Simulation summary

Crystal  Symmetry  System  Method  Remark  Formation energy E_f [eV]
Zr5C4N  Immm  neutral C vacancy (site 2 of 2), 30-atom supercell, referenced to the pure elements  r2SCAN  -  1.60
Sc3GaAl2N6  Pm  neutral N vacancy (site 6 of 6), 24-atom cell, from the pure elements  AM05  doubtful: it includes the strain energy of another functional's geometry  3.30